First-principles data

Formula  Space group  Method  Calculated band-gap energy [eV]
ZrTeHI  R3m  HISS  2.07